DFT (LDA) predicts that O₄Sr₂Tc in I4/mmm has a mean density of states in a window of roughly ±0.2 eV centred on E_F of 0.302 states/eV per atom.